DFT results

bimolecular gas-phase addition step H2O + WO2Cl2 → WO(OH)2Cl2 by transition-state theory with Eckart tunneling on CCSD(T)//ωB97X-D3(BJ) (remark: not checked against measurements; may be far slower at low pressure; its basis overbinds saddles with such heavy atoms, so the barrier is probably too low) → log10 k_HPL at 100 °C (k in cm³/molecule/s) -21.3, log10 k_HPL at 200 °C (k in cm³/molecule/s) -19.9, log10 k_HPL at 300 °C (k in cm³/molecule/s) -18.8, log10 k_HPL at 400 °C (k in cm³/molecule/s) -18.0
gas-phase abstraction Ru(dmpd)2 + OH → Ru(CH3C(CH2)CHC(CH2)CH2)(dmpd) + H2O, dmpd: 2,4-dimethylpentadienyl by transition-state theory with Eckart tunneling on PW6B95-D3(BJ)//ωB97X-D3(BJ) (remark: not checked against measurements; overstated, as the saddle lies below the reactants) → log10 k_HPL at 100 °C (k in cm³/molecule/s) -11.3, log10 k_HPL at 200 °C (k in cm³/molecule/s) -11.6, log10 k_HPL at 300 °C (k in cm³/molecule/s) -11.8, log10 k_HPL at 400 °C (k in cm³/molecule/s) -11.9
reaction of NbF5 with SiHCl3 to form Nb(SiCl3)F4 and HF in the gas phase by transition-state theory with Eckart tunneling on r2SCAN-D4//ωB97X-D3(BJ) (remark: not checked against measurements) → log10 k_HPL at 100 °C (k in cm³/molecule/s) -36.7, log10 k_HPL at 200 °C (k in cm³/molecule/s) -32.1, log10 k_HPL at 300 °C (k in cm³/molecule/s) -29.0, log10 k_HPL at 400 °C (k in cm³/molecule/s) -26.8
gas-phase abstraction Pt(CH3)2(cod) + OH → Pt(cyclo[CH2CH2CHCHCH2CHCHCH])(CH3)2 + H2O, cod: 1,5-cyclooctadiene by transition-state theory with Eckart tunneling on PBE0-D3(BJ)//ωB97X-D3(BJ) (remark: not checked against measurements; overstated, as the saddle lies below the reactants) → log10 k_HPL at 100 °C (k in cm³/molecule/s) -9.6, log10 k_HPL at 200 °C (k in cm³/molecule/s) -10.1, log10 k_HPL at 300 °C (k in cm³/molecule/s) -10.5, log10 k_HPL at 400 °C (k in cm³/molecule/s) -10.8
gas-phase insertion reaction of SiCl2 with SiCl(CH3)3 giving CH3Si(CH3)2SiCl3 by transition-state theory with Eckart tunneling on PBE0-D3(BJ)//ωB97X-D3(BJ) (remark: the same calculation in ωB97M-V missed its lab check on rates; may be far slower at low pressure) → log10 k_HPL at 100 °C (k in cm³/molecule/s) -19.8, log10 k_HPL at 200 °C (k in cm³/molecule/s) -18.9, log10 k_HPL at 300 °C (k in cm³/molecule/s) -18.2, log10 k_HPL at 400 °C (k in cm³/molecule/s) -17.7
reaction of Pt(CH2CHCH2)2 with Si2H6 to form Pt(CH2CHCH2)(SiH3) and SiH3CH2CHCH2 in the gas phase by transition-state theory with Eckart tunneling on ωB97M-V//ωB97X-D3(BJ) (remark: not checked against measurements; the pair may be trapped as a complex) → log10 k_HPL at 100 °C (k in cm³/molecule/s) -21.0, log10 k_HPL at 200 °C (k in cm³/molecule/s) -19.7, log10 k_HPL at 300 °C (k in cm³/molecule/s) -18.8, log10 k_HPL at 400 °C (k in cm³/molecule/s) -18.2
ligand-exchange pathway from SiH(CH3)3 + Zn(C2H5)2 to Si(CH2CH3)(CH3)3 + ZnH(C2H5) in the gas phase by transition-state theory with Eckart tunneling on PW6B95-D3(BJ)//ωB97X-D3(BJ) (remark: not checked against measurements) → log10 k_HPL at 100 °C (k in cm³/molecule/s) -35.2, log10 k_HPL at 200 °C (k in cm³/molecule/s) -31.1, log10 k_HPL at 300 °C (k in cm³/molecule/s) -28.3, log10 k_HPL at 400 °C (k in cm³/molecule/s) -26.4
gas-phase insertion reaction of SiCl2 with MoF6 giving Mo(SiCl2F)F5 by transition-state theory with Eckart tunneling on ωB97M-V//ωB97X-D3(BJ) (remark: this method missed its lab check on rates; may be far slower at low pressure) → log10 k_HPL at 100 °C (k in cm³/molecule/s) -19.5, log10 k_HPL at 200 °C (k in cm³/molecule/s) -18.4, log10 k_HPL at 300 °C (k in cm³/molecule/s) -17.6, log10 k_HPL at 400 °C (k in cm³/molecule/s) -17.1